DFT results

S on the Se site in As₂Se₃ (space group C2/m, no. 12) (on the 4i site with 3 As neighbours at a mean 2.64 Å) was studied in r2SCAN+rVV10, where its distance between S and its nearest neighbor As in the -2 charge state equals 2.32 Å and its distance of the S atom from the lattice site, charge -2 equals 0.28 Å.